DFT results

4H-SiC [P63mc], N on C's site next to P on C's site, 4H polytype, charge +1, spin 1/2, on the hexagonal site of C and the hexagonal site of C, about C1 symmetry, nucleus: Si with 4 C at 1.87 to 1.89 Å, 2.76 Å from the atom with the most spin; PBEsol on HSE06 geometries (remark: sensitive to the k-mesh; the isotropic part lacks core polarization); isotropic HFCC of ²⁹Si: -28.0 MHz; ²⁹Si dipolar hyperfine coupling T (A∥ = a_iso + 2T): -1.15 MHz